DFT results

Compound	Symmetry	Functional	Remark	Result
Hf₆BSb₂	P-62m	r²SCAN	-	formation energy per atom -0.6 eV per atom
1L PtTe₂/Cd(0001) interface	-	r2SCAN+rVV10 with HSE06 band edges	this method failed a lab check: a barrier's change between two contacts, against spectra	Schottky barrier height for electrons 0.554 eV; Schottky barrier height for holes 0.0970 eV
La₂Si₂O₇(001) (P2₁/c) on CaCrO₄(110) (I4₁/amd)	-	r2SCAN+rVV10 with HSE06 band edges	-	E_v(La₂Si₂O₇) - E_v(CaCrO₄) 0.444 eV; E_c(La₂Si₂O₇) - E_c(CaCrO₄) 3.83 eV
Pm-3m TiIr3(100) on Fm-3m CdF2(111), fit 3	-	r2SCAN+rVV10	this method failed a lab check: work of separation	W_sep 1.63 J/m²
anatase hafnium oxide	-	r²SCAN	-	net spin moment 0.0 μ_B/atom
Co impurity in Cu	-	r²SCAN	-	pure-metal stacking-fault energy 51.1 mJ/m²; volume change per dissolved impurity atom 0.419 Å³
Hf₁₀NiSnSb₄	I422	r2SCAN+rVV10	-	r2SCAN+rVV10 work of adhesion W_ad with Mg(0001) 1.95 J/m²; ratio of work of adhesion to work of cohesion for the interface with Mg(0001) (DFT, r2SCAN+rVV10) 1.38
PdCu₃(110) (Pm-3m) on an AgI(110) (F-43m) substrate	-	r2SCAN+rVV10 with HSE06 band edges	this method failed a lab check: a barrier's change between two metals on one substrate	Schottky barrier height for electrons 2.21 eV; Schottky barrier height for holes 0.0657 eV
Sc₂Te₃(001) (Fddd) covered by NaBr(110) (Fm-3m), coincidence cell 2	-	r2SCAN+rVV10	-	W_sep 0.321 J/m²; closest atomic contact across the interface 2.65 Å; interfacial dipole energy -1.04 eV
Fm-3m Al(110) on Fddd Sc2Se3(001)	-	r2SCAN+rVV10	-	closest atomic contact across the interface 2.74 Å; interfacial dipole energy -0.488 eV
CaTa₄O₁₁(10-12) (P6₃22) covered by BaZrO₃(110) (Pm-3m)	-	r2SCAN+rVV10	-	W_sep 1.83 J/m²; closest atomic contact across the interface 1.89 Å; interfacial dipole energy -0.847 eV
Fm-3m Ag(110) on R-3c GaF3(10-14)	-	r2SCAN+rVV10	-	closest atomic contact across the interface 2.45 Å; interfacial dipole energy -1.91 eV
SrZrO₃(110) (Pm-3m) covered by Zn₂SnO₄(010) (Imma) [spinel (110)]	-	r2SCAN+rVV10	-	W_sep 2.10 J/m²; closest atomic contact across the interface 1.98 Å; interfacial dipole energy -0.199 eV
BaTe(100) (Fm-3m) covered by VH₂(111) (Fm-3m)	-	r2SCAN+rVV10	this method failed a lab check: work of separation	W_sep 0.525 J/m²
indium tellurate (In₂TeO₆)	P321	r2SCAN+rVV10	-	G-modulus 68 GPa; Young modulus 181 GPa
PbS(100) (Fm-3m) covered by PbZrO₃(001) (Pbam)	-	r2SCAN+rVV10	-	W_sep 1.28 J/m²; closest atomic contact across the interface 2.59 Å; interfacial dipole energy -0.415 eV
LiCl(100) (Fm-3m) covered by LaRu₂(100) (Fd-3m)	-	r2SCAN+rVV10	-	closest atomic contact across the interface 2.64 Å; interfacial dipole energy -0.534 eV
TaW₄(103) slab	C2/m	r²SCAN	-	surface formation energy 3.4 J/m²
LiF(100) (Fm-3m) on KN₃(112) (I4/mcm)	-	r2SCAN+rVV10 with HSE06 band edges	-	E_v(LiF) - E_v(KN₃) -3.62 eV; E_c(LiF) - E_c(KN₃) 2.71 eV
HfO₂(10-1) (P2₁/c) covered by In(110) (I4/mmm), coincidence cell 3	-	r2SCAN+rVV10	this method failed a lab check: work of separation	W_sep 0.738 J/m²
Na/SiGe(110)	-	r²SCAN	-	interfacial energy per unit area (γ_int) 0.270 J/m²
Ca₄Sb₂O(001) (I4/mmm) covered by KBr(100) (Fm-3m), coincidence cell 2	-	r2SCAN+rVV10	-	W_sep 0.245 J/m²; closest atomic contact across the interface 3.10 Å; interfacial dipole energy -0.725 eV
Ba₂NF(10-14) (R-3m) covered by In(101) (I4/mmm)	-	r2SCAN+rVV10	-	closest atomic contact across the interface 2.18 Å; interfacial dipole energy 2.59 eV
P63/mmc TaS2(0001) on P6422 TaSi2(0001)	-	r2SCAN+rVV10	-	W_sep 1.68 J/m²; closest atomic contact across the interface 2.30 Å; contact potential V_c 1.77 eV